First-principles data

Task: estimate the HSE06+BSE result for BeZn2O3 (Cmc2_1).
Answer: refractive index at 589 nm with excitons 1.952

Q: What does r2SCAN give for Y4Lu2WO12 (P-1)?
A: The formation energy is -3.63 eV/atom.